First-principles data

Formula	Symmetry	System	Functional	Remark	Highest optical phonon frequency at Γ [cm^-1]
NiAs-type ScTe	-	-1% uniaxial strain along [1-100]	DFT (LDA)	without LO-TO splitting	240
rhombohedral Ta2CTe2	R-3m	-	HSE06+D3(BJ)	without LO-TO splitting	598
AgBi3O6	P2/m	-	MACE-MPA-0 (machine-learned potential)	without LO-TO splitting	522
orthorhombic Y2Se3 (yttrium selenide)	Fddd	-	DFT-PBEsol	without LO-TO splitting	226